With PBEsol on HSE06 geometries, we obtain for Zr on the Hf site next to Nb on the Hf site (Zr_{Hf}–Nb_{Hf}) in monoclinic HfO2 (charge 0, spin 1/2, about C1 symmetry, nucleus: Hf with 7 O at 2.04 to 2.26 Å, 3.29 Å from the atom with the most spin) a net spin on the atom (in its Voronoi cell) of 0.001 electrons.
With r2SCAN on r2SCAN+rVV10 geometries, we obtain for reacted BH3 (inserted into a surface Si-Si bond) on Si(100)-(2×1), with one Cl on each dimer atom (coverage 0.85 per nm²) (remark: other products may be lower) a shift of the vacuum level by the adsorbate (relative to the adsorbate-free surface) of -0.11 eV.
Calculations on Tl-doped Si3Ge (P-4m2, 3.12% of Ge sites substituted, 3.8×10²⁰ cm⁻³) (ordered alloy, neutral dopants in a periodic supercell, undoped r2SCAN lattice parameters) with r2SCAN meta-GGA (remark: the same calculation in HSE06 missed its lab check) yield a change from spin-orbit coupling in the optical effective mass (undoped host with as many holes in rigid bands) of 8 %.
With r2SCAN meta-GGA, we obtain for heavily doped GaP (F-43m) with 3.12% substitution of P by S ([S] = 7.7×10²⁰ cm⁻³) (neutral dopants on a regular lattice, r2SCAN cell of the dopant-free crystal, SOC off) (remark: not checked against measurements) a number of free electrons per dopant of 1.
With r2SCAN with HSE06 band edges + a polaron self-interaction correction, we obtain for Sb on the C site (Sb_{C}) in Si2CN4 (Aea2) (at chemical potentials of 0 eV (Sb) and 0 eV (C) with respect to the elemental reference phases) (remark: the host itself is unstable; the chemical potentials are unsure; not converged with the cell's size; not checked against measurements) a formation energy with Fermi level at valence band top (charge 0) of 3.50 eV.
With r2SCAN+rVV10, we obtain for a C atom (in CH3In; bonded to 3 H and In) of reacted InMe3 (split into CH3In (on Cu) and 2 × CH3 (on Cu)) on bare Cu(100) (coverage 0.99 per nm²) (remark: other products may be lower) a bond length C-H of 1.09 Å, a bond length C-In of 2.16 Å and a height above the adsorbate-free surface's top heavy atom of 4.1 Å.
Calculations on a vacancy on the O sublattice next to La on the Zr site (V_{O}–La_{Zr}) in m-ZrO2 (charge +2, spin 1/2, on the O site with 3 Zr at a mean 2.09 Å, about C1 symmetry, nucleus: Zr with 7 O at 2.04 to 2.25 Å, 2.21 Å from the atom with the most spin) with DD-PBE0 on HSE06 geometries yield a quadrupole coupling eQVzz/h of ⁹¹Zr of 26.5 MHz and a net spin on the atom (in its Voronoi cell) of -0.012 electrons.
Calculations on the reactant complex of the gas-phase silylation Cu(acac)2 + SiHCl3 → Cu(SiCl3)(acac) + Hacac (doublet; Hacac: acetylacetone (enol), acac: acetylacetonate) with ωB97X-D3(BJ) yield a Cu-O distance (bond that the reaction breaks) of 1.93 Å, a Cu-O Mayer bond order (bond that the reaction breaks) of 1.15, a H-Si distance (bond that the reaction breaks) of 1.46 Å, a H-Si Mayer bond order (bond that the reaction breaks) of 0.94, a Cu-Si distance (bond that the reaction forms) of 3.69 Å and a Cu-Si Mayer bond order (bond that the reaction forms) of 0.00.